SrCaH4 in Pmc21, no. 26, (010) surface, 6.9 Å film / PET-MAD-S 1.6 (machine-learned potential) / surface energy: 0.67 J/m2
CoNiGe2 in Pmn21, no. 31, (010) surface, 15.8 Å film / PBEsol / surface energy: 2.45 J/m2
scotlandite (PbSO3), (010) surface, 10.8 Å film / PBE / surface energy: 0.26 J/m2
In4AlP3Sb2 in R3m, no. 160, (11-20) surface, 6.4 Å film / PET-MAD-S 1.6+D3(BJ) (machine-learned potential) / surface energy: 0.75 J/m2